DFT results

Task: estimate the r2SCAN shifted to the HSE06 gap + SOC result for Bi3GaTe6 (Cmc21).
Answer: computed onset above band gap 0.20 eV, onset of direct absorption at 10 per μm 0.75 eV, direct absorption at 589 nm 62 per μm and efficiency of an ideal solar cell 0.5 μm thick by direct absorption 8.2 %

Task: estimate the r2SCAN shifted to the HSE06 gap result for NdZnSbO (P4/nmm) (remark: 4f levels left out).
Answer: computed onset above band gap 1.79 eV, onset of direct absorption at 10 per μm 2.74 eV, direct absorption at 589 nm 0.21 per μm and efficiency of an ideal solar cell 0.5 μm thick by direct absorption 3.9 %

Q: What does r2SCAN shifted to the HSE06 gap + SOC give for K$_{3}$NaNp$_{2}$O$_{9}$ (P$\bar{3}$m1)?
A: The computed onset above band gap is 0.20 eV, the onset of direct absorption at 10 per μm is 3.78 eV, the direct absorption at 589 nm is 0.00 per μm and the efficiency of an ideal solar cell 0.5 μm thick by direct absorption is 10.7 %.

Q: What does r2SCAN shifted to the HSE06 gap give for IrTa(PO4)3 (P1)?
A: The computed onset above band gap is 0.02 eV, the onset of direct absorption at 10 per μm is 1.92 eV, the direct absorption at 589 nm is 4.0 per μm and the efficiency of an ideal solar cell 0.5 μm thick by direct absorption is 14.7 %.